HSE06 ΔSCF on r2SCAN geometries gives an O atom (of a hydroxyl; neighbours In at 2.18 Å (which has 6 O), In at 2.19 Å (6 O); H at 0.967 Å; 0.97 Å from the defect) at an O vacancy holding two H (charge +2; as one H on metal and a hydroxyl; the missing O was bonded to 2 In and 2 Zn; nearest metals Zn at 1.9 Å, In at 2.4 Å, Zn at 2.7 Å, In at 2.7 Å and Zn at 3.1 Å) in amorphous In-Zn-O with In:Zn = 1:2 (remark: a learned potential made the glass; without the cell's charged background, about 0.2 eV higher per unit of positive charge) an O 1s BE shift vs. mean O BE of the defect-free film of 1.55 eV.

ωB97X-D3(BJ) predicts that the product complex of the gas-phase ligand exchange Pt(acac)2 + SiH2Cl2 → PtH(acac) + SiHCl2OC(CH3)(CHC(CH3)(O)) (singlet; acac: acetylacetonate) has a Si-O internuclear distance for the bond formed in going from reactants to products of 1.73 Å and a Si–O Mayer BO (bond made in the reaction) of 1.66.